At the DFT (LDA) level, B2 CoAl shows a density of states within about 0.4 eV of the Fermi energy of 0.492 states/eV per atom.
According to DFT-PBEsol, the (001) surface of Au2Cu [Pnma] (8.3 Å film) has a density of states within about 0.2 eV of the Fermi energy of 0.357 states/eV per atom.
According to DFT-r2SCAN, the Ti-W-Mn compound TiW2Mn [P4/nmm] has a density of states within about 0.2 eV of the Fermi energy of 0.509 states/eV per atom.
According to PET-OMat-S (machine-learned potential), the Fe-Co-Pd compound FeCoPd4 [P4/mmm] has a lowest zone-center optical phonon frequency (negative if imaginary) of 76.24 cm⁻¹.
According to DFT-PBEsol, Pb6S5Te [P2/m] has an arithmetic mean of the Voigt and Reuss shear moduli of 31.09 GPa, a VRH Young's modulus of 78.84 GPa, a Hill-averaged Poisson ratio of 0.268, a vL (polycrystal) of 3.529 km s⁻¹, a transverse sound velocity vt of the polycrystalline aggregate of 1.988 km s⁻¹ and a θD^el of 219.7 K.
At the r2SCAN+SOC level, a neutral Nb vacancy (next to 5 Nb and 3 Ta) in Ta2Nb5 [C2/m] (28-atom cell) shows a density of states within about 0.4 eV of the Fermi energy of 1.222 states/eV per atom.
According to DFT-r2SCAN, the (0001) facet of Mg-Pd-Al compound Mg2PdAl [P6_3/mmc] (8.6 Å thick film) has a surface formation energy of 0.85 J/m2.
At the HSE06+D3(BJ) level, a sheet of GeSeTe [P3m1] (4 layers) (remark: doubtful) shows a work function φ of 5.29 eV.